{"formula": "GaY2", "sg": "I4/mcm, #140", "xc": "r2SCAN", "Re εr at 633 nm wavelength": -0.76, "optical dielectric constant (imaginary part, 633 nm)": 9.7}
{"formula": "Sn3Ba7N2", "sg": "Cmmm, #65", "xc": "r2SCAN", "Re εr at 633 nm wavelength": 6.0, "optical dielectric constant (imaginary part, 633 nm)": 12}
{"formula": "Pt7Zr", "sg": "I4/mmm, #139", "xc": "r2SCAN", "Re εr at 633 nm wavelength": -12, "optical dielectric constant (imaginary part, 633 nm)": 30}
{"formula": "Zn4AuPd2", "sg": "I4/mmm, #139", "xc": "r2SCAN", "Re εr at 633 nm wavelength": -16, "optical dielectric constant (imaginary part, 633 nm)": 8.0}
{"formula": "ZnIr5Sc6", "sg": "Immm, #71", "xc": "r2SCAN", "Re εr at 633 nm wavelength": -7.3, "optical dielectric constant (imaginary part, 633 nm)": 11}
{"formula": "Pd2GeSb", "sg": "Pmc21", "xc": "r2SCAN", "Re εr at 633 nm wavelength": -5.4, "optical dielectric constant (imaginary part, 633 nm)": 18}
{"formula": "Al4Cu3PdY2", "sg": "P-4m2, #115", "xc": "r2SCAN", "Re εr at 633 nm wavelength": -9.6, "optical dielectric constant (imaginary part, 633 nm)": 9.3}
{"formula": "Cu7Sr2", "sg": "R-3m, #166", "xc": "r2SCAN", "Re εr at 633 nm wavelength": -9.8, "optical dielectric constant (imaginary part, 633 nm)": 8.8}
{"formula": "Pt3Sb2S2", "sg": "I213", "xc": "r2SCAN", "Re εr at 633 nm wavelength": -2.2, "optical dielectric constant (imaginary part, 633 nm)": 16}
{"formula": "ZnAu4Mg5", "sg": "P4/mmm, #123", "xc": "r2SCAN", "Re εr at 633 nm wavelength": -32, "optical dielectric constant (imaginary part, 633 nm)": 12}
{"formula": "Al4Ru5Hf", "sg": "P4/mmm, #123", "xc": "r2SCAN", "Re εr at 633 nm wavelength": 2.9, "optical dielectric constant (imaginary part, 633 nm)": 7.2}
{"formula": "Ta3NbS8", "sg": "R-3m", "xc": "r²SCAN+rVV10", "Re εr at 633 nm wavelength": -1.5, "optical dielectric constant (imaginary part, 633 nm)": 6.8}
{"formula": "YGaSn2", "sg": "I4/mmm", "xc": "r2SCAN", "Re εr at 633 nm wavelength": -8.6, "optical dielectric constant (imaginary part, 633 nm)": 37}
{"formula": "In3PtCa2", "sg": "P6_3/mmc, #194", "xc": "r2SCAN", "Re εr at 633 nm wavelength": -4.5, "optical dielectric constant (imaginary part, 633 nm)": 20}
{"formula": "RuW4V5", "sg": "P4/mmm, #123", "xc": "r2SCAN", "Re εr at 633 nm wavelength": -1.7, "optical dielectric constant (imaginary part, 633 nm)": 26}
{"formula": "InZnNd", "sg": "P6_3/mmc, #194", "xc": "r2SCAN", "Re εr at 633 nm wavelength": 1.8, "optical dielectric constant (imaginary part, 633 nm)": 13}